{"compound": "AlTlO₂", "space_group": "Pnma, No. 62", "method": "DFT-r2SCAN", "hole mass in the heaviest direction [mₑ]": 5.39, "holes' distance to the next band at their edge [eV]": 0.04, "electrons' least distance to the next band, among the states near their edge [eV]": 0.00, "holes' least distance to the next band, among the states near their edge [eV]": 0.00}